Formula & Space group & Theory & Mean atomic volume [Å³/atom] \\
\hline
Au₈Ni & I4/mmm & MACE-MPA-0 (machine-learned potential) & 17.3 \\